Ca4SmB3O10 in Cm, no. 8; DFT-HSE06 (remark: doubtful); calculated width of the largest electronic gap close to EF: 4.478 eV
Sc2ZrAl6 in P6/mmm, no. 191, neutral Al-on-Sc antisite defect, 54-atom cell, from the pure elements; DFT-PBEsol; E_f: 1.8 eV